Simulation summary

r2SCAN+rVV10 run on OSc2Zn2 [Fd-3m] finished: shear modulus = 30 GPa, E = 82 GPa
r2SCAN+rVV10 run on ReSTe [F-43m] finished: shear modulus = 51 GPa, E = 128 GPa
r2SCAN+rVV10 run on AsCuKZn [R3m] finished: shear modulus = 17 GPa, E = 44 GPa
r2SCAN run on B2NiTi2 [Cmmm] finished: shear modulus = 150.4 GPa, E = 365 GPa
r2SCAN run on BMn2Re [Cmcm] finished: shear modulus = 136 GPa, E = 333 GPa
r2SCAN run on HfSiV [P4/nmm] finished: shear modulus = 80 GPa, E = 207 GPa
r2SCAN+U run on corundum-type cobalt sesquioxide finished: shear modulus = 172 GPa, E = 428 GPa
PBEsol run on Ca5N6Si2 [C2/m] finished: shear modulus = 49 GPa, E = 127 GPa
r2SCAN+U run on Ba2O6VW [Fm-3m] finished: shear modulus = 90 GPa, E = 223 GPa
r2SCAN+rVV10 run on MgO3Pd [P-31c] finished: shear modulus = 66 GPa, E = 174 GPa
r2SCAN run on N8Si5Sr2 [Cc] finished: shear modulus = 101 GPa, E = 253 GPa
r2SCAN run on Cu6Cd3Sb4Se12 [R3] finished: shear modulus = 20 GPa, E = 52 GPa
r2SCAN run on C3HgSi3 [Pm-3n] finished: shear modulus = 154 GPa, E = 358 GPa
r2SCAN run on NaP2S6Sb [P2_1] finished: shear modulus = 10 GPa, E = 24 GPa
r2SCAN run on B2C2Li [Pnnm] finished: shear modulus = 68 GPa, E = 170 GPa
PBEsol run on C5Ge3Mo4Zr4 [P-3m1] finished: shear modulus = 104 GPa, E = 268 GPa
r2SCAN run on GeP (germanium monophosphide) [Fm-3m] finished: shear modulus = 70 GPa, E = 171 GPa
r2SCAN run on COsTc2 [P-6m2] finished: shear modulus = 237 GPa, E = 589 GPa
r2SCAN run on Li3Ag2F4 [P-3m1] finished: shear modulus = 33 GPa, E = 87 GPa
r2SCAN run on H2LiPd [I4_1/amd] finished: shear modulus = 46 GPa, E = 118 GPa
r2SCAN+rVV10 run on Al3Ge10P3 [Pmm2] finished: shear modulus = 53 GPa, E = 131 GPa
PBEsol run on IrLi [P-6m2] finished: shear modulus = 70 GPa, E = 182 GPa
r2SCAN+rVV10 run on As4S4Si [I-4] finished: shear modulus = 12 GPa, E = 30 GPa
r2SCAN run on BaSrSi4 [P-3m1] finished: shear modulus = 41 GPa, E = 98 GPa
r2SCAN+rVV10 run on SiTe (silicon monotelluride) [Cmc2_1] finished: shear modulus = 19 GPa, E = 46 GPa
r2SCAN run on Hf7Cu10 [Cmce] finished: shear modulus = 59 GPa, E = 157 GPa
r2SCAN+rVV10 run on SmHgW2O8 [P21/c] finished: shear modulus = 26 GPa, E = 63 GPa
r2SCAN run on BeRh4Si2 [Pnma] finished: shear modulus = 109 GPa, E = 283 GPa
r2SCAN run on Al5Ti [P2/m] finished: shear modulus = 51 GPa, E = 130 GPa
r2SCAN run on SrGe2 (strontium digermanide) [I4_1/amd] finished: shear modulus = 26 GPa, E = 65 GPa
r2SCAN run on Be2GeP4Sn [Pmn2_1] finished: shear modulus = 61 GPa, E = 148 GPa
r2SCAN+U run on Cu3GeLi5O12Ti3 [P-1] finished: shear modulus = 57 GPa, E = 146 GPa